Calculated properties

ZrAuGa, (11-20)-oriented film, ca. 9 Å thick, outermost gold exchanged for silver by HSEsol -> theoretical band gap 0.00 eV
Nb4Pt5Sn5 (P1), substitutional nickel on the platinum site (Ni_Pt) (7-fold site), 1 of 10 replaced by HSE -> theoretical largest energy gap near the Fermi level 1.235 eV, theoretical energy gap between occupied and unoccupied states 1.235 eV